Task: estimate the r2SCAN+D3(BJ)+SOC result for cesium scandium sulfide (CsScS<sub>2</sub>) (P6<sub>3</sub>/mmc).
Answer: ΔH<sub>f</sub> -2.08 eV per atom

Task: estimate the DFT (LDA) result for VNb<sub>2</sub>Ta<sub>3</sub>As<sub>3</sub>P<sub>3</sub> (C2) (remark: doubtful: it includes the strain energy of another functional's geometry).
Answer: ΔH<sub>f</sub> -0.81 eV per atom

Task: estimate the WC result for Pb<sub>4</sub>SrTe<sub>2</sub>Se<sub>3</sub> (Cm) (remark: doubtful: it includes the strain energy of another functional's geometry).
Answer: ΔH<sub>f</sub> -0.81 eV per atom

Q: What does PET-OMat-S (machine-learned potential) give for VFeCoPt (Pmmm)?
A: The ΔH<sub>f</sub> is -0.31 eV per atom.

Task: estimate the DFT-r2SCAN result for MgMnRh<sub>2</sub> intermetallic (R-3m).
Answer: ΔH<sub>f</sub> -0.48 eV per atom

Task: estimate the DFT-r2SCAN result for Cd2SeTe (P3m1).
Answer: ΔH<sub>f</sub> -0.64 eV per atom

Task: estimate the PET-OMat-S (machine-learned potential) result for mercury zinc telluride (HgZn<sub>2</sub>Te<sub>3</sub>) (Cc).
Answer: ΔH<sub>f</sub> -0.36 eV per atom

Task: estimate the DFT-PBEsol result for VNbHf<sub>2</sub>O<sub>8</sub>F<sub>2</sub> (Cm) (remark: doubtful: two programs disagree under PBEsol).
Answer: ΔH<sub>f</sub> -3.11 eV per atom

Q: What does DFT-r2SCAN give for gold copper antimonide (Au<sub>2</sub>CuSb) (P4/mmm)?
A: The ΔH<sub>f</sub> is 0.12 eV per atom.

Q: What does DFT-PBEsol give for magnesium lead tin telluride (Mg<sub>2</sub>PbSnTe<sub>4</sub>) (P2/m)?
A: The ΔH<sub>f</sub> is -0.56 eV per atom.

Task: estimate the DFT (LDA) result for HfPd<sub>9</sub>Ga<sub>2</sub> intermetallic (P4/mmm).
Answer: ΔH<sub>f</sub> -0.65 eV per atom

Q: What does PET-OMat-S (machine-learned potential) give for Mn4NiAl5 (P4/mmm)?
A: The ΔH<sub>f</sub> is -0.37 eV per atom.